At the HSE12s+SOC level, a (110)-oriented tetragonal AlIr2W surface [P4/mmm, No. 123] (4.0 Å film) shows a N(E) within ~0.2 eV of E_F of 0.650 states/eV per atom.
At the DFT (r2SCAN) level, orthorhombic Pu [Fddd, No. 70] shows a N(E) within ~0.2 eV of E_F of 1.971 states/eV per atom and an average electron speed at the Fermi level of 2.576 10⁵ m/s.
At the hybrid DFT (HSE06) level, monoclinic NiPd2 [C2/m, No. 12] shows a N(E) within ~0.2 eV of E_F of 0.349 states/eV per atom, a DOS spin polarization near E_F of -42.37 % and a maximum local spin moment of 1.408 μ_B.
At the DFT (PBEsol) level, the (110) surface of La2ScZn [P4mm] (10.0 Å film) shows a N(E) within ~0.2 eV of E_F of 1.207 states/eV per atom.
At the BEEF-vdW level, the (100) surface of CsCuF3 [I4/mcm] (12.9 Å film) (remark: doubtful) shows a N(E) within ~0.2 eV of E_F of 0.231 states/eV per atom.
According to DFT (r2SCAN), tetragonal NiCo2 [I4/mmm, No. 139] has a N(E) within ~0.2 eV of E_F of 0.821 states/eV per atom, an average electron speed at the Fermi level of 3.813 10⁵ m/s, a DOS spin polarization near E_F of -70.79 % and a maximum local spin moment of 1.880 μ_B.
At the optB88-vdW level, a sheet of TaSiTe [P4/nmm] (1 layer) shows a N(E) within ~0.2 eV of E_F of 0.428 states/eV per atom.
At the DFT (r2SCAN) level, a (11-20)-oriented hexagonal SnTaSe2 surface [P-6m2, No. 187] (5.1 Å film) (remark: doubtful) shows a N(E) within ~0.2 eV of E_F of 0.612 states/eV per atom.
At the DFT (PBEsol) level, a (10-10)-oriented slab of MoVSi (about 12 Å thick (on the ordered crystal's own axes), with Zr for the outermost V) shows a N(E) within ~0.2 eV of E_F of 0.694 states/eV per atom.
According to vdW-DF3-opt2, a (100) film of BaPdGe3 (about 9 Å thick, with Pt for the outermost Pd) (remark: doubtful) has a N(E) within ~0.2 eV of E_F of 0.415 states/eV per atom.
According to hybrid DFT (HSE06), a (100)-oriented orthorhombic ordered Ge0.5Si0.5C surface [Ama2, No. 40] (13.2 Å film) has a N(E) within ~0.2 eV of E_F of 0.168 states/eV per atom.
According to hybrid DFT (HSE06), the (110) surface of HfZr3Au2 [P4mm] (4.6 Å film) has a N(E) within ~0.2 eV of E_F of 0.936 states/eV per atom.
According to vdW-DF3-opt1, tetragonal CdMg2N2 [I4/mmm, No. 139] has a N(E) within ~0.2 eV of E_F of 0.212 states/eV per atom.
According to r2SCAN+SOC, a (110)-oriented cubic AlZnCuPd surface [F-43m, No. 216] (4.2 Å film) (remark: doubtful: the k-mesh, or the interpolation on it, may be too coarse) has a N(E) within ~0.2 eV of E_F of 0.521 states/eV per atom.
At the DFT (PBEsol) level, a (001) film of ZrTiSi (about 7 Å thick (on the ordered crystal's own axes), with V for the outermost Zr) shows a N(E) within ~0.2 eV of E_F of 0.897 states/eV per atom, a DOS spin polarization near E_F of -34.73 % and a maximum local spin moment of 0.451 μ_B.
At the DFT (PBEsol) level, the (100) surface of MnGaGe [I4/mmm] (7.8 Å film) shows a N(E) within ~0.2 eV of E_F of 0.538 states/eV per atom and a maximum local spin moment of 2.746 μ_B.
At the DFT (LDA) level, a (100)-oriented tetragonal Pt2BaAs2 surface [I4/mmm, No. 139] (6.7 Å film) (remark: doubtful) shows a N(E) within ~0.2 eV of E_F of 0.512 states/eV per atom.
At the DFT (PBEsol) level, a (001)-oriented slab of VP4 (about 8 Å thick) shows a N(E) within ~0.2 eV of E_F of 0.587 states/eV per atom.
At the hybrid DFT (HSE06) level, a (001)-oriented monoclinic Ga2Sr5 surface [C2/c, No. 15] (12.1 Å film) shows a N(E) within ~0.2 eV of E_F of 0.859 states/eV per atom.
According to DFT (r2SCAN), a (0001)-oriented slab of RuV2 (about 13 Å thick ({111} on the underlying cubic axes)) has a N(E) within ~0.2 eV of E_F of 0.848 states/eV per atom.
At the DFT (r2SCAN) level, a (010)-oriented monoclinic Sn6AsTe3S2 surface [C2/m, No. 12] (19.1 Å film) shows a N(E) within ~0.2 eV of E_F of 0.297 states/eV per atom.
At the TM level, a freestanding sheet of rhombohedral Sc3CF3 [R-3, No. 148] (2 layers) shows a N(E) within ~0.2 eV of E_F of 0.428 states/eV per atom.
According to DFT (r2SCAN), a (110)-oriented tetragonal GaFe4Hf5 surface [P4/mmm, No. 123] (8.8 Å film) has a N(E) within ~0.2 eV of E_F of 0.663 states/eV per atom, a DOS spin polarization near E_F of -31.57 % and a maximum local spin moment of 2.396 μ_B.
According to HISS, a (10-10)-oriented trigonal Mo2C surface [P-31m, No. 162] (18.0 Å film) has a N(E) within ~0.2 eV of E_F of 0.518 states/eV per atom.
At the DFT (r2SCAN) level, a (100)-oriented orthorhombic Pd2Ta surface [Immm, No. 71] (7.1 Å film) shows a N(E) within ~0.2 eV of E_F of 0.749 states/eV per atom.
According to hybrid DFT (HSE06), the (001) surface of Sc3Se2S [Immm] (11.4 Å film) has a N(E) within ~0.2 eV of E_F of 0.375 states/eV per atom.
At the N12 level, the (311) surface of L12 Fe3Pt [Pm-3m] (6.6 Å film) shows a N(E) within ~0.2 eV of E_F of 1.196 states/eV per atom, a DOS spin polarization near E_F of -73.81 % and a maximum local spin moment of 2.861 μ_B.
At the mBEEF level, a (110)-oriented slab of Ga2IrSc (about 8 Å thick (on the ordered crystal's own axes), with Hf for the outermost Sc) shows a N(E) within ~0.2 eV of E_F of 0.479 states/eV per atom.
At the HLE17 level, a (110)-oriented tetragonal ZrScN2 surface [P4/mmm, No. 123] (11.3 Å film) shows a N(E) within ~0.2 eV of E_F of 0.306 states/eV per atom.
At the DFT (PBEsol) level, a (110)-oriented cubic CoRuTiGe surface [F-43m, No. 216] (8.4 Å film) shows a N(E) within ~0.2 eV of E_F of 0.475 states/eV per atom and a maximum local spin moment of 0.000 μ_B.
According to hybrid DFT (HSE06), tetragonal MnSi2 [I4/mmm, No. 139] has a N(E) within ~0.2 eV of E_F of 0.141 states/eV per atom, a DOS spin polarization near E_F of 89.00 % and a maximum local spin moment of 1.329 μ_B.
According to r2SCAN+SOC, a (11-20)-oriented trigonal ordered Ba0.5Sr0.5ZnSn surface [P-3m1, No. 164] (6.9 Å film) has a N(E) within ~0.2 eV of E_F of 0.483 states/eV per atom.